compound & symmetry & system & functional & remark & ionization energy [eV] \\
\hline
Ba3SiO & Pnma & (001) surface, 11.1 Å film & SG4 & - & 1.61 \\
Ga3AlN4 & R3m & (11-20) surface, 4.7 Å film & HSE06 & - & 6.10 \\
WO2F2 & - & sheet & HISS & - & 11.33 \\
Y2Ge3N4O3 & #113 & (1 0 0) face, 11.7 Å film & HSE06 & - & 6.07 \\
BaHfS3 & Pnma & (001) surface, 13.8 Å film & r²SCAN & - & 5.99 \\
TiGeTe4 & - & neutral Te-on-Ti antisite in a sheet, 36-atom cell & r²SCAN & doubtful & 4.70 \\
MgCdTe2 & #31 & (1 0 0) face, 11.4 Å film & PBEsol & - & 5.62 \\
ZnAlPS & - & (11-20)-oriented film, about 13 Å thick (on the ordered crystal's own axes) & TASK & - & 6.20 \\
BSe & R-3m & sheet, 2 layers & HSE06+D3(BJ) & - & 5.84 \\
NaSe & #194 & (11-20) face, 9.3 Å film & HISS & - & 5.02 \\
Mg2Pb3S3Se2 & R-3m & (11-20) surface, 4.0 Å film & rSCAN & - & 5.56 \\
Mg2Cd3Te5 & #119 & (1 0 0) face, 6.9 Å film & r²SCAN & - & 5.59 \\